Calculated properties

* FeHfSi2 (space group Immm): r2SCAN meta-GGA (remark: the magnetic order is undecided) total magnetic moment per atom 0.00 μ_B/atom
* Ac5Rh2O12 (space group C2/m): r2SCAN meta-GGA density 8.05 g/cc, decomposition energy (negative if stable) -16 meV per atom, cohesive energy E_c 6.02 eV atom⁻¹, N(E_F) 0.19 per eV per atom